Compound, Symmetry, System, Method, Remark, Isotropic component of the ¹⁷⁷Hf hyperfine tensor [MHz], ¹⁷⁷Hf anisotropic hyperfine parameter b (A∥ = a + 2b) [MHz]
polar orthorhombic HfO2, "Pca2_1, orthorhombic", "Ta–Zr defect pair (TaHf–ZrHf), charge 0, spin 1/2, about C1 symmetry, nucleus: Hf with 7 O at 2.04 to 2.24 Å, 3.5 Å from the atom with the most spin", PBEsol on HSE06 geometries, hardly checked against measurements for such a metal; the electron may be partly the host's own; the isotropic part lacks core polarization, 9.64, 0.30
HfZrO4, Pc, "C on O's site next to C on O's site, polar orthorhombic phase, Hf and Zr in alternate (001) planes, charge -1, spin 1/2, on the O site with 2 Hf and 2 Zr at a mean 2.19 Å and the O site with 2 Hf and 2 Zr at a mean 2.19 Å, about C1 symmetry, nucleus: Hf with 6 O at 2.04 to 2.28 Å and 1 C at 2.48 Å, 3.55 Å from the atom with the most spin, mean of 2 alike", PBEsol on HSE06 geometries, "hardly checked against measurements for such a metal; this charge is never the stable one; the orbital term is left out, and may be large; the isotropic part lacks core polarization", 71.9, 5.37